DFT results

At the HSE06 level, the S_O–F_i complex in baddeleyite-type HfO2 (remark: S_O–F_i(+6) can rearrange into a lower defect; S_O–F_i(+6) may not be converged; S_O–F_i can rearrange into a lower defect; S_O(+8) may not be converged; F_i(+1) can rearrange into a lower defect; F_i can rearrange into a lower defect) shows a binding energy (positive if they attract) (Fermi level at the host's own trapped hole's level) of 0.93 eV. At the HSE06 level, the C_N–Li_i complex in GaN shows a binding energy (positive if they attract) (C_N(0) + Li_i(+1) → C_N–Li_i(+1)) of 0.19 eV and a binding energy (positive if they attract) (C_N(-1) + Li_i(+1) → C_N–Li_i(0)) of 0.68 eV. At the r2SCAN level, the Mg_Zn–Si_Ga complex in InGaZnO4 [P2/m] (atomically ordered alloy) shows a binding energy (positive if they attract) (Mg_Zn(0) + Si_Ga(+1) → Mg_Zn–Si_Ga(+1)) of 0.05 eV. At the PBE0 level, the B_Si–F_i complex in α-quartz SiO2 (remark: B_Si–F_i(-2) is lower with its parts further apart; B_Si–F_i can rearrange into a lower defect; F_i can rearrange into a lower defect) shows a binding energy (positive if they attract) (B_Si(-1) + F_i(-1) → B_Si–F_i(-2)) of -1.48 eV.